Simulation summary

At the MACE-MPA-0 (machine-learned potential) level, CoAl (space group R-3m) (C2/m order) shows a V/N of 12 Å3/atom.

At the PBE level, orthorhombic NbO4V (space group Cmmm) shows a V/N of 11 Å3/atom.